| Crystal | Case | Theory | Remark | Initial-state ΔBE(Zn 1s) vs. the Zn mean in the defect-free film [eV] | Initial-state ΔBE(Zn 1s) vs. the same atom without the defect [eV] |
|---|---|---|---|---|---|
| non-crystalline In-Zn oxide of metal composition In:Zn = 1:5 | Zn atom (bonded to 3 O; to 4 O without the defect; 2.22 Å from the defect) at an O vacancy (charge +2; the missing O was bonded to 4 Zn; nearest metals Zn at 1.9 Å, Zn at 2.2 Å, Zn at 2.5 Å, Zn at 2.5 Å and Zn at 3.3 Å) | r²SCAN | not checked against measurements; a learned potential made the glass; without the cell's charged background, about 0.2 eV higher per unit of positive charge; with the core hole its sign may differ | 1.16 | 0.83 |
| amorphous In-Zn oxide (In:Zn = 1:2) | Zn atom (bonded to 5 O; to 4 O without the defect; 2.52 Å from the defect) at interstitial H (charge -1; as a hydroxyl; nearest metals Zn at 2.4 Å, Zn at 2.5 Å, In at 2.9 Å, Zn at 3.0 Å and In at 3.1 Å) | r²SCAN | not checked against measurements; a learned potential made the glass; it may ionize in a larger cell; metals trap two of the electrons, and in HSE06 such forms are almost never as stable as charge +1; includes a lasting rearrangement of the glass; without the cell's charged background, about 0.2 eV higher per unit of positive charge; with the core hole its sign may differ | 0.04 | 0.16 |
| amorphous 1:3:2 indium-gallium-zinc oxide | Zn atom (bonded to 5 O; to 4 O without the defect; 3.26 Å from the defect) at interstitial H (charge -1; as H on metal; nearest metals In at 1.8 Å, In at 2.3 Å, Ga at 2.4 Å, Ga at 2.7 Å and Ga at 3.1 Å) | r²SCAN | not checked against measurements; a learned potential made the glass; usually not the lowest form at this charge; includes a lasting rearrangement of the glass; without the cell's charged background, about 0.2 eV higher per unit of positive charge; with the core hole its sign may differ | 0.14 | -0.17 |
| non-crystalline Ga-Zn oxide of metal composition Ga:Zn = 1:1 | Zn atom (bonded to 3 O; to 4 O without the defect; 1.62 Å from the defect) at an O vacancy (charge 0; the missing O was bonded to 1 Ga and 2 Zn; nearest metals Ga at 1.5 Å, Zn at 1.6 Å, Zn at 1.7 Å, Zn at 3.5 Å and Zn at 3.6 Å) | r²SCAN | not checked against measurements; a learned potential made the glass; with the core hole its sign may differ | 0.77 | 1.08 |
| amorphous 1:1:4 indium-gallium-zinc oxide | Zn atom (bonded to 5 O; 3.85 Å from the defect) at an O vacancy holding one H (charge +1; as H on metal; the missing O was bonded to 1 Ga and 2 Zn; nearest metals Ga at 1.8 Å, Zn at 2.1 Å, Zn at 2.8 Å, Zn at 3.2 Å and Zn at 3.3 Å) | r²SCAN | not checked against measurements; a learned potential made the glass; without the cell's charged background, about 0.2 eV higher per unit of positive charge; with the core hole its sign may differ | -0.20 | 0.03 |
| amorphous In-Zn oxide (In:Zn = 1:1) | Zn atom (neighbours O at 1.93, 1.97 and 2.00 Å; H at 1.68 Å; nearest metal Zn at 2.77 Å; 1.68 Å from the defect) at an O vacancy holding one H (charge +1; as H on metal; the missing O was bonded to 1 In and 2 Zn; nearest metals Zn at 1.7 Å, Zn at 1.9 Å, In at 2.2 Å, Zn at 3.3 Å and Zn at 3.5 Å) | r²SCAN | not checked against measurements; a learned potential made the glass; without the cell's charged background, about 0.2 eV higher per unit of positive charge; with the core hole its sign may differ | 1.38 | 1.28 |
| non-crystalline Ga-Zn oxide of metal composition Ga:Zn = 5:1 | Zn atom (bonded to 4 O; 3.10 Å from the defect) at an O vacancy with two H 2.7 and 4.2 Å away (charge +2; as one H on metal and a hydroxyl; the missing O was bonded to 3 Ga; the metals nearest to the vacant site are Ga at 2.0 Å, Ga at 2.1 Å, Ga at 2.4 Å, Ga at 2.8 Å and Ga at 3.4 Å) | r²SCAN | not checked against measurements; a learned potential made the glass; without the cell's charged background, about 0.2 eV higher per unit of positive charge; with the core hole its sign may differ | -0.07 | -0.22 |
| amorphous Ga-Zn oxide (Ga:Zn = 2:1) | Zn atom (bonded to 5 O; to 4 O without the defect; 2.69 Å from the defect) at an O vacancy holding one H (charge -1; as H on metal; the missing O was bonded to 3 Ga; nearest metals Ga at 1.5 Å, Ga at 2.0 Å, Zn at 2.7 Å, Ga at 2.8 Å and Zn at 3.4 Å) | r²SCAN | not checked against measurements; a learned potential made the glass; metals trap two of the electrons; without the cell's charged background, about 0.2 eV higher per unit of positive charge; with the core hole its sign may differ | 0.11 | -0.28 |